crystal; space group; system; theory; remark; result
YFeI; P-3m1; -; r2SCAN+D3(BJ); -; E_form -0.84 eV/atom
strontium trisulfide (SrS3); Aea2; (001)-plane biaxial strain: +1.2%; GGA-PBEsol; doubtful: two programs disagree under PBEsol; me* 0.68 m_0
V3Co2Pt; P4/mmm; on the lattice of V3Rh2Pt; MACE-MPA-0 (machine-learned potential); -; "C44 75.80 GPa; Poisson's ratio (Voigt–Reuss–Hill average) 0.287; isotropic aggregate VP 4.962 km/s; transverse elastic wave velocity in the polycrystal 2.711 km/s; Debye temperature ΘD from the average sound velocity 374.3 K"
Mo2Ta2CN3; P3m1; +1% [0001] uniaxial strain; r2SCAN meta-GGA; -; mean atomic volume 10.6 Å³ per atom
H2TeNF5; P21; -; r2SCAN+D3(BJ); -; directional harmonic mean hole mass ⟨1/mh*⟩⁻¹ 4.687 m_0
NiPdPtFe5; Amm2; +1% biaxial (001) strain at constant perpendicular cell length; EAM (force field); -; "strain energy 2.311 meV/atom; mean in-plane stress (negative in compression) 2.969 GPa"
calcium hexafluorosilicate (CaSiF6); R-3; -; GGA-PBEsol; without LO-TO splitting; highest Γ-point phonon frequency 706 1/cm
In2GeS5; P1; -; r2SCAN meta-GGA; -; directional harmonic mean hole mass ⟨1/mh*⟩⁻¹ 0.867 m_0
ordered GeSe0.5Te0.5; P21/m; -; DFT-LDA; doubtful: the gap is so narrow that the bands may be inverted; directional harmonic mean hole mass ⟨1/mh*⟩⁻¹ 0.192 m_0
Pb5Zn3S8; Pm; -; GGA-PBEsol; -; mean atomic volume 25.9 Å³ per atom
La3MgS; Pmmm; -; GGA-PBEsol; without LO-TO splitting; highest Γ-point phonon frequency 335 1/cm
SnGePb4; Cm; -2% uniaxial strain along [010]; r2SCAN meta-GGA; -; "cell parameter a 15.73 Å; unit-cell parameter b 4.606 Å; c 6.812 Å; mass per unit volume 7.611 g/cm³; average nearest-neighbor distance 2.780 Å; shortest Sn nearest-neighbour distance 2.655 Å"
Ag4ScCa2Ge3; P-4m2; in the Ca2ScPd4Ge3 lattice; GGA-PBEsol; -; "near-Fermi-level density of states (DOS, window half-width ≈ 0.2 eV) 0.411 states/eV per atom; isotropic shear modulus μ (Hill approximation) 24.15 GPa; E_VRH 67.50 GPa; C11 138.8 GPa; C12 74.54 GPa; C13 105.5 GPa"
Li2PdSe2; Cmc21; -; rev-vdW-DF2; -; me* 0.49 m_0
Zn2Pd2AgAu2; C2/m; -; GGA-PBEsol; -; E_form -0.27 eV/atom
Sc4IrNi2Zn; R-3m; -0.5% uniaxial strain along [1-100]; r2SCAN meta-GGA; -; "near-Fermi-level density of states (DOS, window half-width ≈ 0.2 eV) 0.578 states/eV per atom; strain energy 0.221 meV/atom; uniaxial stress (tension positive) -0.704 GPa"